Simulation summary

Task: estimate the DFT-LDA result for TaAu (P4/mmm).
Answer: N(E) within ~0.2 eV of E_F 0.663 states/eV per atom and mean Fermi speed 6.295 10⁵ m/s

Q: What does DFT-LDA give for C54 TiGe₂?
A: The N(E) within ~0.2 eV of E_F is 0.359 states/eV per atom.

Task: estimate the DFT (PBEsol) result for Ba₂In₅Al₃ (P4̄m2) (+0.75% equibiaxial strain in (001)) (remark: doubtful).
Answer: N(E) within ~0.2 eV of E_F 0.311 states/eV per atom

Task: estimate the DFT (r2SCAN) result for WAl₅ (R32) (under biaxial strain of +2% in the (101̄0) plane, other dimensions fixed).
Answer: N(E) within ~0.2 eV of E_F 0.263 states/eV per atom, E_strain 12.72 meV atom⁻¹ and average in-plane stress (σ_xx + σ_yy)/2 (tensile > 0) 6.472 GPa

Q: What does MN15-L give for hexagonal WC (P-6m2)?
A: The N(E) within ~0.2 eV of E_F is 0.128 states/eV per atom.

Task: estimate the DFT-LDA result for HfZrNi2Au (Cmmm).
Answer: N(E) within ~0.2 eV of E_F 0.603 states/eV per atom

Task: estimate the DFT (r2SCAN) result for FeCoNi2 (Pmmm).
Answer: N(E) within ~0.2 eV of E_F 0.622 states/eV per atom, mean Fermi speed 4.075 10⁵ m/s, spin polarization around the Fermi energy -59.93 % and largest atomic spin magnetic moment 2.930 Bohr magnetons

Task: estimate the hybrid DFT (HSE06) result for MoW2Se3Te3 (P3m1) (at 4 GPa).
Answer: N(E) within ~0.2 eV of E_F 0.219 states/eV per atom

Task: estimate the BLYP result for Co₄CuAl₃ (R3̄m).
Answer: N(E) within ~0.2 eV of E_F 0.667 states/eV per atom

Task: estimate the DFT-LDA result for NiCu₅ (Cmmm).
Answer: N(E) within ~0.2 eV of E_F 0.373 states/eV per atom

Q: What does AM05 give for tetragonal rutile VO₂ (applied [110]–[001] shear of +1.12%)?
A: The N(E) within ~0.2 eV of E_F is 0.536 states/eV per atom, the spin polarization around the Fermi energy is 83.97 % and the largest atomic spin magnetic moment is 1.022 Bohr magnetons.

Q: What does DFT-LDA give for Hf₂CrNi (P4/mmm) (at the lattice parameters of Hf₂CrPt)?
A: The N(E) within ~0.2 eV of E_F is 1.196 states/eV per atom, the mean Fermi speed is 2.780 10⁵ m/s, the spin polarization around the Fermi energy is -28.01 % and the largest atomic spin magnetic moment is 1.007 Bohr magnetons.